Formula  Space group  Case  Method  Theoretical band gap [eV]
Mg<sub>3</sub>Zn<sub>5</sub>S<sub>4</sub>Se<sub>4</sub>  Pm  +1.5% uniaxial strain along [010]  HSE06@PBE  2.96